DFT results

Compound  System  Theory  Remark  Result
gaseous CHFBr  name: bromofluoromethyl radical  ωB97M-V//ωB97X-D3(BJ)  -  adiabatic ionization energy 8.24 eV
gaseous CH3SiCl2SiCl2CH2  -  ωB97M-V//ωB97X-D3(BJ)  not checked against measurements  adiabatic IE with rearrangement upon ionization 5.64 eV
gaseous YCl3(AsH3)  name: (arsine)trichloroyttrium  ωB97M-V//ωB97X-D3(BJ)  not checked against measurements  adiabatic ionization energy 9.64 eV; electron affinity at the fixed neutral geometry 0.28 eV; adiabatic electron affinity (EA_a) 0.95 eV; VDE of the anion 1.34 eV
gaseous AlClI  name: chloroiodoaluminium  CCSD(T)//ωB97X-D3(BJ)  -  adiabatic ionization energy 7.45 eV
gaseous PtF6  name: platinum hexafluoride  B2GP-PLYP-D3(BJ)//ωB97X-D3(BJ)  not checked against measurements  adiabatic ionization energy 13.23 eV; electron affinity at the fixed neutral geometry 6.48 eV; adiabatic electron affinity (EA_a) 6.70 eV; VDE of the anion 6.82 eV
gaseous FeH(CO)2  name: dicarbonylhydridoiron  ωB97M-V//ωB97X-D3(BJ)  not checked against measurements; a ground state's spin is unsure; a structure keeps a stray imaginary mode  adiabatic ionization energy 7.32 eV
gaseous B(NMe2)  name: (dimethylamido)boron  ωB97M-V//ωB97X-D3(BJ)  not checked against measurements  adiabatic ionization energy 8.43 eV
gaseous SiH3NHSiH2  -  ωB97M-V//ωB97X-D3(BJ)  not checked against measurements  adiabatic ionization energy 6.51 eV